{"formula": "Ti₄GaC₂", "sg": "P6₃/mmc, no. 194", "xc": "r2SCAN+rVV10, from the optical spectrum", "plasma frequency ωp of the free electrons [eV]": 2.85}
{"formula": "NbGa₃", "sg": "I4/mmm, no. 139", "xc": "r2SCAN, from the optical spectrum", "plasma frequency ωp of the free electrons [eV]": 2.16}
{"formula": "Ag3SbTe4", "sg": "C2/m", "xc": "r2SCAN+rVV10, from the optical spectrum", "plasma frequency ωp of the free electrons [eV]": 4.10}
{"formula": "Ru₂CuAl₃", "sg": "P3̄m1, no. 164", "xc": "r2SCAN, from the optical spectrum", "plasma frequency ωp of the free electrons [eV]": 4.93}